DFT results

DFT-r2SCAN run on Ca4LaGa5 (space group P4/mmm, no. 123) finished: reflectivity (450 nm) = 55 %, reflectivity (550 nm) = 63 %, reflectivity (633 nm) = 66 %, reflectivity (650 nm) = 67 %
r2SCAN+rVV10 run on K4BiF (space group Cmcm, no. 63) finished: fluorine 2p occupation number per atom = 5.8, occupied F 2p band centre relative to the VBM = -5.45 eV